Simulation summary

Within SevenNet-l3i5 (machine-learned potential), Ag1 In1 Te2 (Pmc2₁, orthorhombic) is found to have a configurational energy (Pna21 ordering taken as zero) of 0.201 meV per atom.
Be1 N2 Si1 (Pmn2₁, orthorhombic) was studied in r²SCAN+rVV10 (remark: doubtful: it includes the strain energy of another functional's geometry), where its configurational energy (Pna21 ordering taken as zero) equals 140.0 meV per atom.